Calculated properties

Q: What does HSE06 give for MgCu2GeSe4 (I-42m)?
A: The heat of formation is -0.63 eV per atom.